Relaxed structures from a DFT study of interstitial Ag at the S core of the 30° Shockley partial in ZnS (F-43m)

They can include metastable forms and reference structures, such as a clean host or a free molecule. Learned potentials proposed many of the starting structures, and made any amorphous part.

Carriers that the clean core traps (288 S and 288 Zn atoms, charge +2), relaxed in r2SCAN:
576
Lattice="20.4859 -18.6917 0.9476 19.2474 18.6917 -1.1336 0 0 15.2456" pbc="T T T"
Zn 12.668 9.685 -0.459
Zn 25.887 9.725 -0.527
S 12.69 12.039 -0.459
S 25.866 12.039 -0.482
S 21.545 5.824 -0.362
Zn 17.114 6.583 -0.363
Zn 23.726 6.621 -0.422
S 17.098 8.921 -0.396
S 23.699 8.941 -0.439
Zn 19.3 9.705 -0.391
S 19.312 12.042 -0.372
Zn 14.908 12.801 -0.386
Zn 21.512 12.83 -0.398
Zn 21.608 3.499 -0.279
S 21.555 15.167 -0.332
Zn 17.177 15.937 -0.296
S 24.016 -0.406 -0.082
Zn 19.596 0.382 -0.102
Zn 26.146 0.436 -0.11
S 15.384 -3.521 0.136
Zn 24.196 -2.744 0.107
S 28.748 -3.446 0.217
S 13.252 -6.634 0.348
Zn 28.736 -5.83 0.307
Zn 10.9 -2.87 0.315
Zn 30.988 -2.777 0.541
Zn 8.827 -5.946 0.554
S 35.442 -3.543 0.63
S 8.761 -3.643 0.672
Zn 4.514 -2.755 0.753
S 31.179 -0.401 0.811
S 37.782 -0.412 0.763
Zn 35.61 0.385 0.806
S 4.611 -0.407 0.929
Zn 2.418 0.404 0.949
S 35.754 2.713 0.984
Zn 4.845 3.531 1.128
Zn 31.47 3.6 1.116
S 31.448 5.895 1.183
Zn 29.252 0.625 1.32
Zn 7.135 6.589 1.263
S 9.404 2.656 1.358
S 29.255 2.87 1.35
S 11.578 5.8 1.424
Zn 27.019 6.677 1.358
S 27.01 8.982 1.37
Zn 24.792 12.831 1.442
Zn 11.608 3.457 1.52
S 24.849 5.85 1.481
Zn 13.788 6.577 1.502
Zn 20.428 6.599 1.542
S 13.78 8.921 1.456
S 20.404 8.93 1.514
Zn 15.99 9.692 1.507
Zn 22.598 9.72 1.474
S 16.007 12.035 1.52
S 22.595 12.047 1.503
Zn 18.216 12.816 1.538
S 16.097 2.703 1.601
S 22.729 2.712 1.635
Zn 18.299 3.482 1.63
Zn 24.882 3.536 1.557
S 18.233 5.814 1.551
S 18.261 15.156 1.603
Zn 20.469 15.953 1.588
S 14.053 -0.409 1.79
S 20.716 -0.404 1.814
S 27.319 -0.387 1.823
Zn 16.273 0.373 1.78
Zn 22.885 0.389 1.806
Zn 9.644 0.362 1.869
S 23.11 -15.954 2.036
S 18.68 -3.508 1.981
S 25.354 -3.492 2.032
Zn 14.246 -2.756 2.015
Zn 20.869 -2.735 1.971
Zn 18.713 -15.173 2.062
S 18.767 -12.843 2.127
S 25.387 -12.83 2.124
Zn 20.972 -12.053 2.104
S 20.989 -9.719 2.116
Zn 23.193 -8.943 2.126
S 16.554 -6.617 2.13
S 23.185 -6.602 2.083
Zn 18.747 -5.839 2.075
Zn 25.391 -5.846 2.125
Zn 27.563 -2.754 2.084
Zn 14.41 -12.036 2.211
S 14.389 -9.723 2.242
S 27.628 -9.747 2.195
Zn 16.586 -8.942 2.159
S 29.849 -6.61 2.23
S 12.073 -3.534 2.195
Zn 29.838 -8.977 2.285
Zn 12.137 -5.859 2.254
Zn 9.97 -8.959 2.395
S 9.951 -6.649 2.448
Zn 32.073 -5.881 2.39
S 32.111 -3.519 2.449
Zn 34.352 -2.77 2.538
Zn 7.729 -2.734 2.599
S 5.544 -3.535 2.66
S 34.488 -0.422 2.701
Zn 32.355 0.426 2.739
Zn 38.876 0.395 2.681
S 1.321 -0.397 2.834
S 7.762 -0.441 2.899
Zn 5.683 0.46 2.851
Zn 34.7 3.525 2.899
S 32.486 2.735 3.003
S 5.949 2.771 3.032
Zn 30.351 6.67 3.105
Zn 8.213 3.487 3.189
S 8.229 5.83 3.193
Zn 28.117 3.634 3.269
S 28.143 5.921 3.252
Zn 10.454 6.574 3.319
S 10.458 8.932 3.259
Zn 25.9 9.75 3.287
S 25.894 12.065 3.331
S 12.786 2.711 3.434
S 14.917 5.821 3.417
S 21.55 5.827 3.449
Zn 23.731 6.629 3.39
S 17.1 8.927 3.416
S 23.711 8.95 3.372
Zn 12.672 9.692 3.356
Zn 19.301 9.708 3.422
S 12.691 12.045 3.353
S 19.308 12.043 3.441
Zn 14.91 12.804 3.426
Zn 21.508 12.835 3.417
S 19.43 2.711 3.547
S 26.005 2.742 3.467
Zn 14.989 3.489 3.506
Zn 21.609 3.501 3.532
Zn 17.121 6.592 3.453
S 21.538 15.169 3.487
Zn 17.176 15.938 3.516
S 10.905 -0.435 3.72
S 17.401 -0.4 3.692
S 24.016 -0.406 3.727
Zn 19.585 0.383 3.697
Zn 26.146 0.437 3.7
Zn 13.03 0.405 3.762
Zn 22.002 -15.165 3.944
S 15.366 -3.507 3.927
S 22.002 -3.503 3.888
Zn 17.551 -2.73 3.871
Zn 24.197 -2.743 3.918
S 19.79 -15.963 3.961
S 22.069 -12.831 4.005
Zn 17.684 -12.053 4.04
Zn 24.282 -12.052 4.031
S 24.307 -9.71 4.035
Zn 19.885 -8.944 4.022
S 19.862 -6.611 3.983
S 26.526 -6.597 4.042
Zn 15.438 -5.835 4.032
Zn 22.06 -5.841 3.982
S 28.749 -3.444 4.028
S 15.481 -12.846 4.104
S 17.685 -9.726 4.059
Zn 26.522 -8.955 4.09
S 13.254 -6.631 4.143
Zn 28.736 -5.828 4.119
Zn 10.988 -2.734 4.131
Zn 13.285 -8.945 4.154
S 11.083 -9.717 4.285
Zn 8.849 -5.859 4.367
S 35.442 -3.542 4.442
Zn 30.99 -2.776 4.353
S 8.829 -3.548 4.456
Zn 4.487 -2.712 4.579
S 31.182 -0.4 4.624
S 37.775 -0.411 4.579
Zn 35.605 0.386 4.619
S 4.558 -0.376 4.71
Zn 2.398 0.419 4.757
S 35.751 2.715 4.796
Zn 9.062 0.321 4.928
Zn 4.824 3.536 4.935
Zn 31.472 3.597 4.927
S 31.451 5.892 4.993
Zn 29.253 0.624 5.131
S 9.328 2.675 5.091
Zn 7.117 6.614 5.088
S 29.256 2.869 5.161
S 11.563 5.773 5.235
Zn 27.021 6.682 5.168
S 27.014 8.987 5.181
Zn 24.8 12.853 5.246
Zn 11.577 3.403 5.306
S 24.852 5.854 5.292
Zn 13.772 6.562 5.313
S 13.776 8.913 5.268
S 20.412 8.937 5.325
Zn 15.985 9.688 5.32
Zn 22.605 9.729 5.284
S 16.005 12.032 5.333
S 22.605 12.056 5.311
S 16.127 2.714 5.42
S 22.731 2.715 5.445
Zn 18.316 3.494 5.447
Zn 24.884 3.539 5.367
S 18.244 5.825 5.363
Zn 20.437 6.608 5.354
Zn 18.213 12.816 5.351
S 18.255 15.156 5.418
Zn 20.461 15.958 5.403
S 14.152 -0.404 5.636
S 20.715 -0.401 5.615
S 27.319 -0.386 5.634
Zn 16.313 0.385 5.603
Zn 22.885 0.391 5.613
S 18.675 -3.505 5.783
S 25.354 -3.49 5.843
Zn 14.257 -2.731 5.838
Zn 20.864 -2.732 5.778
S 23.086 -15.94 5.85
Zn 18.71 -15.171 5.874
S 18.767 -12.841 5.94
S 25.377 -12.819 5.942
Zn 20.974 -12.052 5.915
S 20.99 -9.717 5.928
Zn 23.195 -8.943 5.937
S 16.552 -6.613 5.933
S 23.185 -6.601 5.895
Zn 18.745 -5.836 5.884
Zn 25.391 -5.844 5.936
Zn 27.562 -2.753 5.896
Zn 14.413 -12.038 6.02
S 14.391 -9.725 6.047
S 27.624 -9.726 6.012
Zn 16.587 -8.938 5.967
S 29.85 -6.603 6.043
S 12.105 -3.549 6.001
Zn 29.838 -8.969 6.099
Zn 12.149 -5.852 6.057
Zn 9.971 -8.944 6.201
S 9.957 -6.636 6.247
Zn 32.075 -5.877 6.203
S 32.113 -3.516 6.262
Zn 34.354 -2.768 6.352
Zn 7.767 -2.719 6.391
S 5.566 -3.516 6.458
S 34.491 -0.421 6.517
Zn 38.87 0.397 6.498
Zn 5.662 0.421 6.619
Zn 32.358 0.427 6.553
S 1.31 -0.393 6.652
S 7.781 -0.415 6.661
Zn 34.701 3.528 6.714
S 32.488 2.736 6.817
S 5.928 2.75 6.834
Zn 30.351 6.667 6.912
Zn 8.188 3.462 6.967
S 8.221 5.818 6.997
Zn 28.117 3.634 7.079
S 28.143 5.921 7.062
Zn 10.446 6.567 7.122
S 10.456 8.928 7.069
Zn 25.902 9.754 7.097
S 25.897 12.068 7.136
S 12.774 2.677 7.224
S 14.914 5.812 7.225
Zn 23.735 6.633 7.201
S 17.101 8.926 7.227
S 23.714 8.954 7.183
Zn 12.67 9.689 7.166
Zn 19.302 9.709 7.231
S 12.691 12.043 7.165
Zn 14.91 12.804 7.239
Zn 21.513 12.838 7.223
S 26.004 2.743 7.278
Zn 14.967 3.472 7.304
Zn 21.619 3.507 7.345
S 21.555 5.833 7.261
Zn 17.116 6.589 7.261
S 19.312 12.045 7.251
S 21.548 15.171 7.294
Zn 17.178 15.939 7.332
S 19.444 2.716 7.362
S 10.919 -0.524 7.452
S 17.444 -0.399 7.511
S 24.014 -0.405 7.537
Zn 19.612 0.389 7.513
Zn 26.145 0.437 7.511
Zn 12.988 0.342 7.552
S 15.385 -3.515 7.742
S 21.997 -3.502 7.698
Zn 17.56 -2.728 7.684
Zn 24.193 -2.743 7.729
S 19.782 -15.961 7.776
Zn 21.992 -15.159 7.758
S 22.065 -12.826 7.822
Zn 24.276 -12.046 7.846
Zn 19.884 -8.943 7.834
S 19.859 -6.609 7.794
Zn 15.442 -5.837 7.841
Zn 22.057 -5.84 7.793
S 28.749 -3.441 7.84
S 15.481 -12.843 7.918
Zn 17.685 -12.051 7.853
S 17.683 -9.723 7.871
S 24.305 -9.705 7.85
Zn 26.518 -8.945 7.908
S 13.263 -6.645 7.946
S 26.525 -6.589 7.856
Zn 28.736 -5.824 7.931
Zn 13.288 -8.955 7.961
Zn 11.028 -2.723 7.962
S 11.085 -9.721 8.086
Zn 8.854 -5.858 8.168
Zn 30.989 -2.774 8.165
S 8.849 -3.555 8.251
S 35.443 -3.541 8.256
Zn 4.501 -2.715 8.376
S 31.181 -0.399 8.436
S 37.783 -0.41 8.403
Zn 35.611 0.387 8.437
S 4.57 -0.378 8.524
Zn 9.15 0.322 8.583
Zn 2.408 0.418 8.559
S 35.752 2.716 8.611
Zn 4.822 3.533 8.729
Zn 31.471 3.599 8.739
S 31.449 5.894 8.805
Zn 29.251 0.625 8.943
S 9.333 2.676 8.869
Zn 7.118 6.611 8.89
S 29.255 2.869 8.972
S 11.565 5.774 9.039
Zn 27.02 6.678 8.979
S 27.011 8.983 8.991
Zn 24.807 12.853 9.05
Zn 11.577 3.403 9.072
S 24.851 5.853 9.104
Zn 13.773 6.562 9.116
S 13.778 8.913 9.078
S 20.413 8.94 9.136
Zn 15.987 9.689 9.129
Zn 22.606 9.732 9.093
S 16.009 12.034 9.144
S 22.61 12.061 9.121
S 16.128 2.714 9.224
Zn 24.885 3.538 9.18
S 18.244 5.826 9.173
Zn 20.436 6.61 9.164
Zn 18.218 12.818 9.161
S 18.268 15.158 9.23
Zn 20.476 15.956 9.211
S 22.733 2.715 9.26
Zn 18.315 3.495 9.253
S 14.189 -0.416 9.431
S 20.724 -0.4 9.437
S 27.317 -0.386 9.445
Zn 16.335 0.386 9.401
Zn 22.891 0.391 9.429
S 18.677 -3.505 9.602
Zn 14.27 -2.736 9.646
Zn 20.865 -2.732 9.593
S 23.085 -15.942 9.661
Zn 18.713 -15.171 9.692
Zn 20.974 -12.053 9.734
S 20.989 -9.717 9.742
S 23.184 -6.601 9.708
Zn 18.742 -5.836 9.697
S 25.352 -3.491 9.656
Zn 27.561 -2.753 9.707
S 18.768 -12.841 9.755
S 25.378 -12.822 9.753
Zn 14.41 -12.035 9.834
S 27.624 -9.728 9.823
Zn 16.584 -8.938 9.78
Zn 23.194 -8.943 9.754
S 16.549 -6.613 9.75
Zn 25.39 -5.845 9.752
S 12.134 -3.594 9.816
S 14.387 -9.722 9.865
Zn 29.838 -8.971 9.908
S 29.85 -6.605 9.855
Zn 12.162 -5.889 9.863
Zn 9.972 -8.964 10.004
S 9.964 -6.66 10.041
Zn 32.074 -5.879 10.013
S 32.112 -3.517 10.074
Zn 34.352 -2.769 10.163
Zn 7.791 -2.726 10.166
S 5.583 -3.511 10.262
S 34.488 -0.421 10.329
Zn 38.895 0.394 10.317
S 7.836 -0.402 10.368
Zn 5.715 0.44 10.387
Zn 32.356 0.428 10.365
S 1.346 -0.394 10.474
Zn 34.699 3.528 10.526
S 32.486 2.737 10.629
S 5.941 2.757 10.635
Zn 8.198 3.476 10.738
Zn 30.351 6.668 10.725
S 8.227 5.822 10.803
Zn 28.117 3.633 10.891
S 28.142 5.92 10.873
Zn 10.452 6.567 10.923
S 10.458 8.927 10.879
Zn 25.897 9.746 10.907
S 25.893 12.062 10.945
S 12.779 2.688 11.013
S 14.914 5.814 11.033
Zn 23.731 6.63 11.013
S 17.102 8.928 11.038
S 23.709 8.952 10.994
Zn 12.671 9.689 10.975
Zn 19.303 9.711 11.042
S 12.692 12.042 10.976
Zn 14.911 12.803 11.049
Zn 21.518 12.838 11.033
S 26.005 2.742 11.091
Zn 14.976 3.477 11.101
S 21.551 5.831 11.073
Zn 17.117 6.591 11.07
S 19.317 12.048 11.063
S 21.566 15.177 11.108
Zn 17.179 15.937 11.141
S 19.436 2.713 11.175
Zn 21.613 3.505 11.157
S 11.01 -0.57 11.283
S 17.438 -0.402 11.331
Zn 13.03 0.369 11.287
Zn 19.611 0.387 11.33
Zn 26.146 0.436 11.324
S 24.015 -0.405 11.353
S 21.999 -3.502 11.512
Zn 17.559 -2.732 11.502
Zn 24.195 -2.743 11.542
S 19.795 -15.964 11.591
Zn 22.007 -15.167 11.576
S 22.072 -12.833 11.638
Zn 19.882 -8.943 11.646
S 19.858 -6.61 11.607
Zn 22.056 -5.84 11.605
S 15.377 -3.516 11.571
S 15.479 -12.843 11.73
Zn 17.683 -12.051 11.665
Zn 24.284 -12.055 11.661
S 17.681 -9.724 11.683
S 24.307 -9.713 11.665
Zn 26.523 -8.96 11.726
S 26.526 -6.6 11.67
Zn 15.439 -5.841 11.659
Zn 28.735 -5.829 11.743
S 28.748 -3.445 11.651
Zn 11.048 -2.773 11.736
Zn 13.284 -8.951 11.782
S 13.253 -6.638 11.782
S 11.081 -9.719 11.902
Zn 8.86 -5.906 11.955
S 8.872 -3.604 12.013
Zn 30.987 -2.776 11.976
S 35.444 -3.542 12.066
Zn 4.524 -2.743 12.186
S 31.179 -0.4 12.247
S 37.783 -0.412 12.208
Zn 9.186 0.367 12.164
Zn 35.611 0.386 12.244
S 4.682 -0.387 12.343
Zn 2.462 0.401 12.374
S 35.754 2.715 12.421
Zn 4.853 3.53 12.539
Zn 31.47 3.6 12.551
S 31.448 5.895 12.618
S 9.335 2.666 12.65
Zn 7.142 6.576 12.722
Zn 29.251 0.625 12.755
S 29.255 2.87 12.785
Zn 11.57 3.408 12.844
S 11.564 5.77 12.849
Zn 27.019 6.675 12.79
S 27.009 8.98 12.802
S 24.849 5.85 12.915
Zn 13.772 6.562 12.922
S 13.776 8.911 12.889
S 20.411 8.939 12.947
Zn 15.986 9.687 12.94
Zn 22.605 9.733 12.905
S 22.615 12.066 12.932
Zn 24.815 12.854 12.863
S 16.107 2.705 13.039
Zn 24.883 3.536 12.991
S 18.238 5.82 12.984
Zn 20.432 6.607 12.975
S 16.008 12.032 12.955
Zn 18.217 12.815 12.972
S 18.267 15.156 13.039
Zn 20.473 15.954 13.021
S 22.73 2.713 13.071
Zn 18.304 3.489 13.065
S 14.156 -0.435 13.227
Zn 16.333 0.378 13.216
Zn 22.887 0.389 13.243
S 20.718 -0.402 13.254
S 27.318 -0.387 13.258
S 18.68 -3.508 13.416
Zn 20.868 -2.734 13.405
S 23.119 -15.956 13.478
Zn 18.714 -15.173 13.501
Zn 20.972 -12.053 13.542
S 23.184 -6.602 13.518
Zn 18.745 -5.839 13.51
S 25.353 -3.492 13.467
Zn 14.264 -2.766 13.478
Zn 27.561 -2.754 13.519
S 18.767 -12.843 13.564
S 25.391 -12.835 13.573
Zn 14.409 -12.036 13.646
S 27.63 -9.756 13.641
S 20.988 -9.718 13.552
Zn 16.584 -8.941 13.593
Zn 23.192 -8.943 13.562
S 16.551 -6.616 13.564
Zn 25.389 -5.846 13.561
S 14.387 -9.723 13.68
Zn 29.838 -8.978 13.72
S 29.849 -6.611 13.666
Zn 12.144 -5.872 13.695
S 12.092 -3.556 13.672
Zn 9.97 -8.96 13.821
Zn 32.073 -5.881 13.824
S 9.948 -6.65 13.868
S 32.111 -3.52 13.884
Zn 7.867 -2.851 13.956
Zn 34.351 -2.77 13.973
S 5.622 -3.493 14.075
S 34.487 -0.422 14.136
Zn 38.895 0.393 14.116
S 8.457 -0.553 14.187
Zn 32.355 0.427 14.174
S 1.349 -0.396 14.266
Zn 5.449 0.529 14.296
Zn 34.699 3.526 14.335
S 32.486 2.736 14.439
S 5.991 2.729 14.463
Zn 30.349 6.671 14.538
Zn 8.294 3.356 14.616
S 8.244 5.74 14.634
Zn 28.116 3.634 14.703
S 28.141 5.921 14.686
Zn 10.447 6.555 14.741
S 10.455 8.916 14.691
S 12.723 2.696 14.845
S 14.904 5.81 14.846
S 26.004 2.741 14.902
Zn 14.967 3.483 14.919
S 19.428 2.708 14.984
S 10.354 -0.578 15.137
Zn 13.251 0.495 15.074
S 17.415 -0.404 15.15
S 22.001 -3.504 15.324
Zn 17.566 -2.734 15.313
S 19.798 -15.965 15.398
Zn 22.009 -15.169 15.381
S 22.07 -12.835 15.443
S 19.861 -6.611 15.418
Zn 22.058 -5.842 15.416
S 15.479 -12.844 15.541
Zn 17.682 -12.053 15.475
Zn 24.278 -12.051 15.468
S 17.682 -9.725 15.494
S 24.306 -9.711 15.471
Zn 26.522 -8.956 15.529
Zn 19.882 -8.944 15.457
S 26.526 -6.599 15.478
Zn 15.442 -5.85 15.473
Zn 13.282 -8.95 15.594
S 11.079 -9.715 15.717
